Computed values

At the DFT (r2SCAN) level, TiPt2Zn2 (C2/m, no. 12) shows a field gradient Vzz (Pt) of -5.59 ×10²¹ V/m² and a field gradient's asymmetry (Pt) of 0.63.